First-principles data

At the optB86b-vdW on r2SCAN geometries level, dissolved Ge in IrSi (space group Pnma) (rich limits set by the pure elements or spontaneous vacancies, ignoring other compounds) (remark: not checked against measurements; a lower, disordered structure isn't counted; this route is in doubt) shows a Q<sub>int</sub> (equilibrium, Ir-rich, from the most stable site) of 3.87 eV and a Q<sub>int</sub> (equilibrium, Si-rich, from the most stable site) of 2.75 eV. At the PBEsol on r2SCAN geometries level, Sn in solid solution in hexagonal tantalum(III) nitride (space group No. 187) (chemical potentials bounded by the elemental phases or spontaneous vacancy formation, competing compounds not considered) (remark: not checked against measurements; this route is in doubt) shows a Q<sub>int</sub> (equilibrium, Ta-rich, from the most stable site) of 13.81 eV and a Q<sub>int</sub> (equilibrium, N-rich, from the most stable site) of 16.48 eV. According to PBEsol on r2SCAN geometries, dissolved Mn in HfC (space group Fm-3m) (rich limits set by the pure elements or spontaneous vacancies, ignoring other compounds) (remark: not checked against measurements) has a Q<sub>int</sub> (equilibrium, Hf-rich, from the most stable site) of 4.56 eV and a Q<sub>int</sub> (equilibrium, C-rich, from the most stable site) of 5.78 eV. According to optB86b-vdW on r2SCAN geometries, Ag in solid solution in cubic ruthenium monosilicide (space group No. 221) (chemical potentials bounded by the elemental phases or spontaneous vacancy formation, competing compounds not considered) (remark: not checked against measurements; this route is in doubt) has a Q<sub>int</sub> (equilibrium, Ru-rich, from the most stable site) of 7.57 eV and a Q<sub>int</sub> (equilibrium, Si-rich, from the most stable site) of 6.97 eV. According to RPBE on r2SCAN geometries, dissolved Be in TiSi2 (space group Fddd) (rich limits set by the pure elements or spontaneous vacancies, ignoring other compounds) (remark: not checked against measurements) has a Q<sub>int</sub> (equilibrium, Ti-rich, from the most stable site) of 1.98 eV and a Q<sub>int</sub> (equilibrium, Si-rich, from the most stable site) of 1.33 eV. At the r²SCAN level, Be in solid solution in trigonal niobium subnitride (space group No. 162) (chemical potentials bounded by the elemental phases or spontaneous vacancy formation, competing compounds not considered) (remark: not checked against measurements) shows a Q<sub>int</sub> (equilibrium, Nb-rich, from the most stable site) of 3.25 eV and a Q<sub>int</sub> (equilibrium, N-rich, from the most stable site) of 3.26 eV. At the r²SCAN level, Sn in solid solution in cubic trinickel silicide (space group No. 221) (chemical potentials bounded by the elemental phases or spontaneous vacancy formation, competing compounds not considered) (remark: not checked against measurements; a lower, disordered structure isn't counted; this route is in doubt) shows a Q<sub>int</sub> (equilibrium, Ni-rich, from the most stable site) of 7.31 eV and a Q<sub>int</sub> (equilibrium, Si-rich, from the most stable site) of 5.78 eV. According to RPBE on r2SCAN geometries, W in solid solution in tetragonal Ta<sub>4</sub>N<sub>5</sub> (space group No. 87) (chemical potentials bounded by the elemental phases or spontaneous vacancy formation, competing compounds not considered) (remark: not checked against measurements) has a Q<sub>int</sub> (equilibrium, Ta-rich, from the most stable site) of 5.50 eV and a Q<sub>int</sub> (equilibrium, N-rich, from the most stable site) of 7.27 eV. According to optB86b-vdW on r2SCAN geometries, Li in solid solution in hexagonal niobium disilicide (space group No. 180) (chemical potentials bounded by the elemental phases or spontaneous vacancy formation, competing compounds not considered) (remark: not checked against measurements) has a Q<sub>int</sub> (equilibrium, Nb-rich, from the most stable site) of 3.09 eV and a Q<sub>int</sub> (equilibrium, Si-rich, from the most stable site) of 2.65 eV. At the optB86b-vdW on r2SCAN geometries level, Li in solid solution in cubic wolfram (space group No. 223) (remark: the same calculation in r2SCAN missed its lab check) shows an equilibrium activation energy for diffusion by the interstitial mechanism, relative to its most stable site of 3.50 eV. According to RPBE on r2SCAN geometries, Co in solid solution in orthorhombic zirconium disilicide (space group No. 63) (chemical potentials bounded by the elemental phases or spontaneous vacancy formation, competing compounds not considered) (remark: not checked against measurements) has a Q<sub>int</sub> (equilibrium, Zr-rich, from the most stable site) of 3.46 eV and a Q<sub>int</sub> (equilibrium, Si-rich, from the most stable site) of 3.46 eV.